Simulation summary

| crystal | symmetry | theory | result |
|---|---|---|---|
| CoInSn3 | C2/m | r2SCAN | ρλ figure of merit along the worst transport axis 21.0 ×10⁻¹⁶ Ω m² |
| Ca4GeN4 | P-1 | r2SCAN | ΔE_hull 16 meV per atom; E_coh 4.46 eV per atom; theoretical density 3.51 g cm⁻³ |
| Ca2AuZn2 | C2/m | r2SCAN | absorption cross section per unit volume of a small sphere in water from 400 to 700 nm 29 μm²/μm³; absorption cross section per unit volume of a small sphere in water from 700 to 1350 nm 4.7 μm²/μm³ |
| Ba6Au5As | Immm | r2SCAN | ε′(633 nm) -2.2; Im(ε) at 633 nm 9.3 |
| MgIrSb | Pnma | r2SCAN | CIE 1976 lightness 72; CIE a* -1; b* -1; C*ab 1 |
| InHfIrO6 | P4_2nm | HSE06 | largest sphere-integrated Ir moment magnitude 0.89 μB; largest sphere-integrated O moment magnitude 0.15 μB |
| Lu2Ni12As7 | P-6 | r2SCAN | ωp 1.94 eV; root-mean-square Fermi velocity 1.89 ×10⁵ m/s; figure of merit ρ0λ 27.7 ×10⁻¹⁶ Ω m²; lowest plasma frequency ωp 1.26 eV; largest principal value of ωp 2.86 eV; ρλ along the most favorable axis 14.4 ×10⁻¹⁶ Ω m² |
| La2Pt6AlSi | Pmmn | r2SCAN | average net Bader charge per La atom 1.76 e; average net Bader charge per Pt atom -1.12 e; average net Bader charge per Al atom 2.01 e; average net Bader charge per Si atom 1.22 e |
| CsIn2PuCl6 | P1 | r2SCAN+rVV10 | separation of the two highest valence bands in the VBM spin channel 0.20 eV; separation of the valence-band edges of the two spin channels 0.93 eV |
| La2Cu3In5 | Ibam | r2SCAN | In 5s orbital occupancy per atom 1.1; centroid of the occupied In 5s PDOS (EF = 0) -5.68 eV; In 5p orbital occupancy per atom 2.3; centroid of the occupied In 5p PDOS (EF = 0) -2.55 eV |
| La3Ce2ThP6 | C2/m | r2SCAN+rVV10 | Th–P nearest-neighbor distance 2.93 Å; Ce–P nearest-neighbor distance 2.96 Å; La–P nearest-neighbor distance 3.01 Å |
| LiNb3Cl8 | Cmce | HSE06 | calculated minimum direct band gap 1.36 eV; calculated band gap with SOC 1.35 eV |